According to HSE, zinc replacing copper (ZnCu) in Pt<sub>7</sub>Cu (Fm-3m, no. 225) (substitution level 1/4) has a mean density of states in a window of roughly ±0.4 eV centred on E<sub>F</sub> of 0.840 states/eV per atom.